Simulation summary

r2SCAN gives the B–vacancy complex in rhodium metal (Fm-3m, No. 225) (B coordinated by 5 Rh) (remark: rough, from a coarse k-mesh) a defect relaxation volume of -0.3 Å^3.
DD-r²SCAN gives Zn on Al's site in wurtzite AlN (P63mc) (in its lowest form at each charge) (remark: not checked against measurements) a relaxation volume in charge state 0 of 4.3 Å^3, a formation energy sensitivity to equibiaxial tensile strain in the (001) plane for the defect with charge 0, ∂E_form/∂ε of -135 meV/% and a dE_f/dε (uniaxial stress ∥ [100], tensile ε > 0, q = 0) of -48 meV/%.
HSE06 predicts that F on O's site next to interstitial F in monoclinic ZrO2 (P21/c) (in its lowest form at each charge) (remark: not checked against measurements) has an Ω_rel for q = -1 with E_F at the valence-band maximum of 1.9 Å^3 and an Ω_rel for q = -1 with E_F at the conduction-band minimum of 2.5 Å^3.
PBEsol predicts that an In_Si center in fluorite-type cobalt disilicide (Fm-3m, No. 225) (remark: not checked against measurements) has a defect relaxation volume of 10.2 Å^3, a slope of the defect formation energy versus biaxial strain in the (001) plane (tensile positive) of -96 meV/% and a strain coefficient of the formation energy for uniaxial stress along [100], tension positive of -30 meV/%.
HSE06 predicts that an O_i center in hexagonal lanthana (ground-state structure at each charge state q) (remark: not checked against measurements) has a relaxation volume in charge state 0 of 14.6 Å^3, a formation energy sensitivity to equibiaxial tensile strain in the (001) plane for the defect with charge 0, ∂E_form/∂ε of -98 meV/%, a lowest slope of formation energy vs. tensile strain among defect orientations, uniaxial stress along [100], charge 0 of -49 meV/% and a maximum ∂E_form/∂ε over orientations, uniaxial tension along [100] with lateral relaxation, charge state 0 of -1 meV/%.
HSE06 gives a N_i center in β-gallium(III) oxide (C2/m, No. 12) (ground-state structure at each charge state q) (remark: not checked against measurements) an Ω_rel for q = +1 with E_F at the valence-band maximum of 11.5 Å^3 and an Ω_rel for q = +1 with E_F at the conduction-band minimum of 18.9 Å^3.
DD-r²SCAN predicts that a C_i center in zinc-blende GeSi (F-43m, No. 216) (alloy with ordered site occupancies, energetically preferred defect structure taken separately for each charge) (remark: not checked against measurements) has an Ω_rel for q = -1 with E_F at the valence-band maximum of 8.8 Å^3, an Ω_rel for q = -1 with E_F at the conduction-band minimum of 11.4 Å^3, a (dE_f/dε_∥)_min over orientations, (001) biaxial strain, tension positive, q = -1, E_F = E_VBM of -156 meV/%, a maximum dE_f/dε over defect orientations for biaxial tensile strain in the (001) plane, q = -1, E_F at the VBM of 128 meV/%, a strain derivative of the defect formation energy for uniaxial stress along [110] (tensile strain positive), charge state -1, E_F at the VBM, minimum over defect orientations of -77 meV/% and a strain coefficient of the formation energy (tension positive) for uniaxial loading along [110] with free lateral relaxation, most positive over orientations, charge -1, Fermi level at E_V of 112 meV/%.
r2SCAN gives substitutional Ca (Ca_Al) in the off-centre configuration in Al4Ca (I4/mmm, No. 139) (Al site, Wyckoff 4e) (remark: may depend on the cell's size) a defect relaxation volume (180-site supercell) of 26.4 Å^3, a nearest defect atom–Al distance of 2.87 Å and a displacement of the Ca defect atom from its site center of 0.76 Å.
r2SCAN predicts that a Ta_Si center in tantalum disilicide (P6222, No. 180) has a defect relaxation volume (243-site supercell) of 8.9 Å^3, a nearest defect atom–Si distance of 2.65 Å, a displacement of the Ta defect atom from its site center of 0.14 Å and a net atomic charge of the Ta defect atom from Bader analysis of 0.66 e.
DD-r²SCAN predicts that the (Na_i + In_Si) complex in diamond cubic silicon (Fd-3m, No. 227) (ground-state structure at each charge state q) has a relaxation volume in charge state 0 of 24.6 Å^3, a formation energy sensitivity to equibiaxial tensile strain in the (001) plane for the defect with charge 0, ∂E_form/∂ε of -193 meV/%, a lowest slope of formation energy vs. tensile strain among defect orientations, uniaxial stress along [110], charge 0 of -98 meV/% and a maximum ∂E_form/∂ε over orientations, uniaxial tension along [110] with lateral relaxation, charge state 0 of -82 meV/%.
HSE06 gives the (O_i + O_i) complex in cubic yttria (Ia-3, No. 206) (ground-state structure at each charge state q) (remark: not checked against measurements) an Ω_rel for q = +1 with E_F at the valence-band maximum of 17.5 Å^3 and an Ω_rel for q = +1 with E_F at the conduction-band minimum of 22.1 Å^3.
DD-r²SCAN gives interstitial H in cubic BAs (F-43m) (in its lowest form at each charge) (remark: not checked against measurements) a relaxation volume in charge state 0 of 8.7 Å^3, a formation energy sensitivity to equibiaxial tensile strain in the (001) plane for the defect with charge 0, ∂E_form/∂ε of -121 meV/%, a lowest slope of formation energy vs. tensile strain among defect orientations, uniaxial stress along [110], charge 0 of -109 meV/% and a maximum ∂E_form/∂ε over orientations, uniaxial tension along [110] with lateral relaxation, charge state 0 of -10 meV/%.
RPBE predicts that a Hf_Cu center in fcc copper (remark: the same calculation in PBEsol missed its lab check) has a defect relaxation volume of 11.1 Å^3, a slope of the defect formation energy versus biaxial strain in the (111) plane (tensile positive) of -112 meV/% and a strain coefficient of the formation energy for uniaxial stress along [100], tension positive of -16 meV/%.
HSE06 predicts that an Al_As center in B3 aluminum arsenide (ground-state structure at each charge state q) (remark: not checked against measurements) has an Ω_rel for q = +1 with E_F at the valence-band maximum of 10.9 Å^3, an Ω_rel for q = +1 with E_F at the conduction-band minimum of 7.5 Å^3, a strain derivative of the defect formation energy, dE_f/dε, for biaxial tension in the (001) plane, q = +1, E_F at the VBM of -54 meV/% and a linear coefficient of E_f(ε) for uniaxial stress in the [110] direction, ε > 0 in tension, charge state +1, ε_F at the VBM of -26 meV/%.
r2SCAN gives a Hf_Sc center in L12 scandium trialuminide (Pm-3m, No. 221) (remark: not checked against measurements) a defect relaxation volume of -2.0 Å^3, a slope of the defect formation energy versus biaxial strain in the (001) plane (tensile positive) of 18 meV/% and a strain coefficient of the formation energy for uniaxial stress along [100], tension positive of 8 meV/%.
r2SCAN gives a H_i center in zirconium trialuminide (I4/mmm, No. 139) (Strukturbericht D0_23) a defect relaxation volume (200-site supercell) of 1.7 Å^3, a nearest defect atom–Zr distance of 1.95 Å and a net atomic charge of the H defect atom from Bader analysis of -1.14 e.
r2SCAN gives H trapped at a vacancy in W (Pm-3n) (the lowest of the inequivalent W sites, H next to 4 W) (remark: rough, from a coarse k-mesh) a defect relaxation volume of -5.1 Å^3.
r2SCAN predicts that the (V_O + N_O) complex in argutite (germania) (ground-state structure at each charge state q) (remark: not checked against measurements) has an Ω_rel for q = -1 with E_F at the valence-band maximum of 4.7 Å^3, an Ω_rel for q = -1 with E_F at the conduction-band minimum of -3.6 Å^3, a strain derivative of the defect formation energy, dE_f/dε, for biaxial tension in the (001) plane, q = -1, E_F at the VBM of -171 meV/%, a strain derivative of the defect formation energy for uniaxial stress along [100] (tensile strain positive), charge state -1, E_F at the VBM, minimum over defect orientations of -51 meV/% and a strain coefficient of the formation energy (tension positive) for uniaxial loading along [100] with free lateral relaxation, most positive over orientations, charge -1, Fermi level at E_V of -40 meV/%.
r2SCAN gives a C_Al center in sapphire (aluminum oxide) (ground-state structure at each charge state q) (remark: not checked against measurements) an Ω_rel for q = -1 with E_F at the valence-band maximum of 1.7 Å^3, an Ω_rel for q = -1 with E_F at the conduction-band minimum of -6.3 Å^3, a strain derivative of the defect formation energy, dE_f/dε, for biaxial tension in the (001) plane, q = -1, E_F at the VBM of -67 meV/% and a linear coefficient of E_f(ε) for uniaxial stress in the [100] direction, ε > 0 in tension, charge state -1, ε_F at the VBM of -23 meV/%.
r2SCAN gives Cl bound to the Al vacancy in AlIr (Pm-3m, No. 221) (8 Ir and 6 Al around the chlorine atom) (remark: the real crystal is probably full of vacancies, unlike this ideal one; rough, from a coarse k-mesh) a defect relaxation volume of 7.3 Å^3.
r2SCAN predicts that a Pd_Ti center in osbornite (titanium nitride) (remark: not checked against measurements) has a defect relaxation volume of 5.1 Å^3, a lowest (most negative or least positive) strain derivative of the formation energy among defect orientations, (001) biaxial tension of -163 meV/%, a biaxial strain coefficient of the defect formation energy ((001) plane, tensile positive), highest value over all orientations of -117 meV/%, a strain sensitivity of the defect formation energy under [100] uniaxial tensile stress, signed minimum over orientations of -86 meV/% and a strain derivative of the defect formation energy for uniaxial stress along [100] (tensile strain positive), maximum over defect orientations of -48 meV/%.
DD-r²SCAN gives a Nb_Mg center in B1 magnesium oxide (ground-state structure at each charge state q) (remark: not checked against measurements) an Ω_rel for q = +2 with E_F at the valence-band maximum of 8.1 Å^3 and an Ω_rel for q = +2 with E_F at the conduction-band minimum of 28.9 Å^3.
DD-r²SCAN predicts that the (V_C + P_Si) complex in 4H-silicon carbide (ground-state structure at each charge state q) (remark: not checked against measurements) has an Ω_rel for q = +1 with E_F at the valence-band maximum of -1.9 Å^3, an Ω_rel for q = +1 with E_F at the conduction-band minimum of -1.5 Å^3, a strain derivative of the defect formation energy, dE_f/dε, for biaxial tension in the (001) plane, q = +1, E_F at the VBM of 238 meV/% and a linear coefficient of E_f(ε) for uniaxial stress in the [100] direction, ε > 0 in tension, charge state +1, ε_F at the VBM of 95 meV/%.
HSEsol gives Sb on Ga's site in wurtzite GaN (P63mc) (in its lowest form at each charge) (remark: not checked against measurements) an Ω_rel for q = +1 with E_F at the valence-band maximum of 9.7 Å^3, an Ω_rel for q = +1 with E_F at the conduction-band minimum of 15.6 Å^3, a strain derivative of the defect formation energy, dE_f/dε, for biaxial tension in the (001) plane, q = +1, E_F at the VBM of -205 meV/% and a linear coefficient of E_f(ε) for uniaxial stress in the [100] direction, ε > 0 in tension, charge state +1, ε_F at the VBM of -69 meV/%.
r²SCAN (VASP) predicts that boron at a substitutional gallium site at the extrinsic stacking fault on the (111) plane in gallium arsenide (F-43m, No. 216) (charge state 0) has a relaxation volume far from the fault of -21.2 Å^3.
r2SCAN predicts that a Si_Cu center in AlCu (C2/m, No. 12) (the 4i Cu position whose shortest interatomic distance is 2.49 Å, to Al, lattice parameter β = 125°) has a defect relaxation volume (240-site supercell) of 3.7 Å^3, a nearest defect atom–Cu distance of 2.44 Å, a displacement of the Si defect atom from its site center of 0.11 Å and a net atomic charge of the Si defect atom from Bader analysis of -1.56 e.
RPBE predicts that Al on Nb's site next to a vacancy of Nb in Nb (Im-3m) (in the lowest form on its migration path) (remark: a rival form or path lies close; the same calculation in PBEsol missed its lab check) has a defect relaxation volume of -10.6 Å^3.
r2SCAN predicts that an In_Si center in molybdenum disilicide (I4/mmm, No. 139) has a defect relaxation volume (225-site supercell) of 9.6 Å^3, a nearest defect atom–Si distance of 2.65 Å and a net atomic charge of the In defect atom from Bader analysis of 0.29 e.
r2SCAN predicts that a W_Ag center in face-centered cubic silver (remark: the same calculation in PBEsol missed its lab check) has a defect relaxation volume of -0.2 Å^3, a slope of the defect formation energy versus biaxial strain in the (111) plane (tensile positive) of 1 meV/% and a strain coefficient of the formation energy for uniaxial stress along [100], tension positive of 0 meV/%.
r²SCAN (VASP) gives Hf substituting for Ge at the (111) coherent twin boundary in germanium (Fd-3m, No. 227) (charge state 0) a relaxation volume far from the fault of 14.2 Å^3.
r2SCAN gives the (V_O + V_O) complex in polar orthorhombic hafnia (Pca21, No. 29) (ground-state structure at each charge state q) (remark: the pair may not be bound; a doubtful electronic state; not checked against measurements) an Ω_rel for q = +2 with E_F at the valence-band maximum of -0.8 Å^3, an Ω_rel for q = +2 with E_F at the conduction-band minimum of 2.8 Å^3, a strain derivative of the defect formation energy, dE_f/dε, for biaxial tension in the (001) plane, q = +2, E_F at the VBM of -13 meV/% and a linear coefficient of E_f(ε) for uniaxial stress in the [100] direction, ε > 0 in tension, charge state +2, ε_F at the VBM of -12 meV/%.
DD-r²SCAN gives a Cr_Si center in sinoite (disilicon dinitride oxide) (ground-state structure at each charge state q) (remark: not checked against measurements) an Ω_rel for q = -2 with E_F at the valence-band maximum of 16.1 Å^3 and an Ω_rel for q = -2 with E_F at the conduction-band minimum of -4.1 Å^3.